r²SCAN predicts that an O vacancy with 2 N in place of 2 O beside it near the interface of orthorhombic Hf0.5Zr0.5O2(100) on amorphous SiO2 (0.7 Å into the orthorhombic Hf0.5Zr0.5O2 from interface 1) (remark: one site in one model; involves a charge at which two N have bonded as N2 or its anion; the defect moves or rebonds away from this site; includes a wider rearrangement of the stack; the same calculation in HSE06 missed its lab check) has a transition level above valence band of orthorhombic Hf0.5Zr0.5O2 (+4/+3) of 1.62 eV and a transition level above valence band of orthorhombic Hf0.5Zr0.5O2 (+3/0) of 2.49 eV.
HISS gives an O vacancy near the o-Hf0.5Zr0.5O2(100)/a-Al2O3 interface (0.1 Å into the orthorhombic Hf0.5Zr0.5O2 from interface 2, at a site bonded to 1 Al + 1 Hf + 1 Zr) (remark: one site in one model; the same calculation in HSE06 missed its lab check) a transition level above valence band of orthorhombic Hf0.5Zr0.5O2 (+2/0) of 5.03 eV.